{"formula": "Ca-doped t-Hf0.5Zr0.5O2 (P42/nmc) with 3.12% cation substitution, 1.56% charge-compensating and 3.12% uncompensated O vacancies per O site", "case": "no applied stress, one SQS realization with cell contents Zr16Hf15CaO61", "xc": "hybrid DFT (HSE06)", "remark": "not checked against measurements; the tetragonal cell is distorted, and is tetragonal only on average", "minimum pseudocubic lattice parameter [Å]": 5.082, "intermediate edge length of the pseudocubic cell [Å]": 5.089, "largest pseudocubic lattice parameter [Å]": 5.169}
{"formula": "tetragonal (P42/nmc) ZrO2 with Al on 6.25% of the cation sites and compensating vacancies on 1.56% of the O sites", "case": "clamped to the polar phase's (001) plane at -1% biaxial strain, in its own lowest orientation, one quasi-random Zr30Al2O63 cell", "xc": "r2SCAN+rVV10", "remark": "not checked against measurements", "minimum pseudocubic lattice parameter [Å]": 4.993, "intermediate edge length of the pseudocubic cell [Å]": 5.086, "largest pseudocubic lattice parameter [Å]": 5.204}
{"formula": "HfO2 in the polar orthorhombic Pca2_1 phase", "case": "in-plane cell vectors of the polar phase's (011) plane scaled by -1% biaxial strain, own orientation of lowest energy", "xc": "DFT (r2SCAN)", "remark": "not checked against measurements", "minimum pseudocubic lattice parameter [Å]": 5.030, "intermediate edge length of the pseudocubic cell [Å]": 5.052, "largest pseudocubic lattice parameter [Å]": 5.194}
{"formula": "tetragonal (P42/nmc) HfO2 co-doped with Al on 3.12% and Gd on 3.12% of the cation sites, with compensating vacancies on 1.56% of the O sites", "case": "no applied stress, one SQS realization with cell contents Hf30AlGdO63", "xc": "DFT (LDA)", "remark": "not checked against measurements; the tetragonal cell is distorted, and is tetragonal only on average", "minimum pseudocubic lattice parameter [Å]": 5.021, "intermediate edge length of the pseudocubic cell [Å]": 5.028, "largest pseudocubic lattice parameter [Å]": 5.120}
{"formula": "La-doped m-ZrO2 (P21/c), 6.25 cat% La, with 1.56% compensating O vacancies", "case": "+3% biaxial strain relative to the polar phase's (001) plane, lowest-energy orientation for this phase, one Zr30La2O63 SQS cell", "xc": "DFT (PBEsol)", "remark": "not checked against measurements", "minimum pseudocubic lattice parameter [Å]": 5.136, "intermediate edge length of the pseudocubic cell [Å]": 5.228, "largest pseudocubic lattice parameter [Å]": 5.443}
{"formula": "Y/Ta co-doped orthorhombic Pbcn HfO2 with 6.25% Y and 6.25% Ta on the cation sites", "case": "no applied stress, one SQS realization with cell contents Hf28Y2Ta2O64", "xc": "r2SCAN+rVV10", "remark": "not checked against measurements", "minimum pseudocubic lattice parameter [Å]": 4.917, "intermediate edge length of the pseudocubic cell [Å]": 5.210, "largest pseudocubic lattice parameter [Å]": 5.717}
{"formula": "Pbca-phase ZrO2:Sn (Sn on 3.12% of cation sites) containing uncompensated vacancies on 3.12% of O sites", "case": "no applied stress, one SQS realization with cell contents Zr31SnO62", "xc": "r2SCAN+rVV10", "remark": "not checked against measurements", "minimum pseudocubic lattice parameter [Å]": 5.014, "intermediate edge length of the pseudocubic cell [Å]": 5.101, "largest pseudocubic lattice parameter [Å]": 5.266}
{"formula": "t-phase Hf0.5Zr0.5O2 (space group P42/nmc) with 6.25 cation% Ce", "case": "-2% biaxial strain relative to the polar phase's (001) plane, lowest-energy orientation for this phase, one Hf15Zr15Ce2O64 SQS cell", "xc": "r2SCAN+rVV10", "remark": "not checked against measurements", "minimum pseudocubic lattice parameter [Å]": 4.965, "intermediate edge length of the pseudocubic cell [Å]": 5.131, "largest pseudocubic lattice parameter [Å]": 5.165}
{"formula": "t-phase ZrO2 (P42/nmc) with 9.38% Sr (cation-site basis) and 4.69% compensating O vacancies (O-site basis)", "case": "no applied stress, one SQS realization with cell contents Zr29Sr3O61", "xc": "DFT (LDA)", "remark": "not checked against measurements; the tetragonal cell is distorted, and is tetragonal only on average; nearer to cubic than to tetragonal", "minimum pseudocubic lattice parameter [Å]": 5.087, "intermediate edge length of the pseudocubic cell [Å]": 5.102, "largest pseudocubic lattice parameter [Å]": 5.110}
{"formula": "bismuth-doped HfO2, antipolar orthorhombic phase (Pbca), 12.5% of cation sites doped, 3.12% of oxygen sites vacant as compensation", "case": "no applied stress, one SQS realization with cell contents Hf28Bi4O62", "xc": "r2SCAN+rVV10", "remark": "not checked against measurements", "minimum pseudocubic lattice parameter [Å]": 5.071, "intermediate edge length of the pseudocubic cell [Å]": 5.116, "largest pseudocubic lattice parameter [Å]": 5.253}
{"formula": "monoclinic (P21/c) Hf0.5Zr0.5O2 with Fe on 18.8% of the cation sites and compensating vacancies on 4.69% of the O sites", "case": "stress-free, one quasi-random Hf13Zr13Fe6O61 cell", "xc": "DFT (LDA)", "remark": "not checked against measurements; an electronic state is unsure", "minimum pseudocubic lattice parameter [Å]": 5.062, "intermediate edge length of the pseudocubic cell [Å]": 5.094, "largest pseudocubic lattice parameter [Å]": 5.224}
{"formula": "monoclinic (P21/c) Hf0.5Zr0.5O2 with Al on 12.5% of the cation sites and W on 6.25% of the cation sites", "case": "stress-free, one quasi-random Hf13Zr13Al4W2O64 cell", "xc": "r2SCAN+rVV10", "remark": "not checked against measurements", "minimum pseudocubic lattice parameter [Å]": 5.072, "intermediate edge length of the pseudocubic cell [Å]": 5.088, "largest pseudocubic lattice parameter [Å]": 5.316}